DFT results

H at the coincidence interface of Ir(111) with N-terminated WC-type TaN(0001), one solute atom per 1.02 nm², matched at 16:13 surface cells, rotated by 13.9°, TaN strained by 2.7% and 2.7% by DFT-r2SCAN (remark: not checked against measurements; an idealized interface, with no sites tried inside the TaN; the fracture surfaces are metastable) => surface segregation energy of an interstitial solute from bulk Ir onto the Ir fracture surface (< 0 when bound) -1.86 eV
C at the coherent interface of Ir(111) with Ru(0001), one solute atom per 0.77 nm², matched at 1:1 surface cells, rotated by 0°, Ru strained by 0.5% and 0.5% by DFT-r2SCAN (remark: not checked against measurements; an idealized interface, with no sites tried inside the Ru; the conductor would break within itself first) => surface segregation energy of an interstitial solute from bulk Ir onto the Ir fracture surface (< 0 when bound) -2.35 eV
C-doped Σ3 (111)[11̄0] symmetric tilt grain boundary of fcc Ir, one solute atom per 0.77 nm² by DFT-r2SCAN (remark: not checked against measurements) => free-surface segregation energy, ΔE_seg^FS, relative to interstitial solute in bulk Ir, for the lowest-energy site on either fracture surface (negative = segregation favored) -2.36 eV
B solute at the CSL-matched Ir(111)‖Ti(0001) interface, one solute atom per 1.02 nm², matched at 16:13 surface cells, rotated by 13.9°, Ti strained by 2.7% and 2.7% by DFT-r2SCAN (remark: not checked against measurements; an idealized interface, with no sites tried inside the Ti; the interface's composition is only metastable; the conductor would break within itself first) => free-surface segregation energy from an interstitial site in bulk Ir (negative if bound) (solute on the Ti fracture surface) -1.28 eV
interfacial N in the Ir(111)/Si₃N₄(0001) coincidence interface (beta polymorph of Si₃N₄), one solute atom per 1.60 nm², matched at 25:3 surface cells, rotated by 30°, Si3N4 strained by 3.2% and 3.2% by DFT-r2SCAN (remark: not checked against measurements; an idealized interface, with no sites tried inside the Si3N4; includes a transfer of charge that parted faces wouldn't have) => free surface segregation energy, bulk Ir interstitial site → Si₃N₄ fracture surface (negative when surface-bound) -1.20 eV
nitrogen at the coincidence interface joining Ir(111) to a graphene bilayer, one solute atom per 0.83 nm², matched at 13:16 surface cells, rotated by 13.9°, graphene strained by -0.5% and -0.5% by r2SCAN+rVV10 (remark: not checked against measurements; an idealized interface, with no sites tried inside the graphene) => surface segregation energy of an interstitial solute from bulk Ir onto the Ir fracture surface (< 0 when bound) -3.22 eV
interfacial H in the Ir(111)/SiO₂(0001) coincidence interface (crystalline SiO₂, α-quartz structure, O-terminated), one solute atom per 0.83 nm², matched at 13:4 surface cells, rotated by 13.9°, SiO2 strained by -0.4% and -0.4% by DFT-r2SCAN (remark: not checked against measurements; an idealized interface, with no sites tried inside the SiO2; the partner has distorted; the fracture surfaces are metastable; the bare oxygen-rich face may have a lower form) => surface segregation energy of an interstitial solute from bulk Ir onto the Ir fracture surface (< 0 when bound) -1.52 eV
C at the coincidence interface of Ir(111) with Si-terminated 3C-SiC(111), one solute atom per 0.77 nm², matched at 4:3 surface cells, rotated by 30°, SiC strained by 1.9% and 1.9% by DFT-r2SCAN (remark: not checked against measurements; an idealized interface, with no sites tried inside the SiC; the conductor would break within itself first; includes a transfer of charge that parted faces wouldn't have) => free surface segregation energy, bulk Ir interstitial site → SiC fracture surface (negative when surface-bound) -1.82 eV
B segregant at the Ti-terminated Ir(111)/TiN(111) coincidence interface, one solute atom per 1.02 nm², matched at 16:13 surface cells, rotated by 13.9°, TiN strained by 0.8% and 0.8% by DFT-r2SCAN (remark: not checked against measurements; an idealized interface, with no sites tried inside the TiN; the conductor would break within itself first) => surface segregation energy of an interstitial solute from bulk Ir onto the Ir fracture surface (< 0 when bound) -1.39 eV
N at the Ir(111)/bcc Ta(110) coincidence interface, one solute atom per 0.77 nm², matched at 6:5 surface cells, rotated by 19.5°, Ta strained by 0.8% and -1.3% by DFT-r2SCAN (remark: not checked against measurements; an idealized interface, with no sites tried inside the Ta; the conductor would break within itself first) => free-surface segregation energy from an interstitial site in bulk Ir (negative if bound) (solute on the Ta fracture surface) -6.09 eV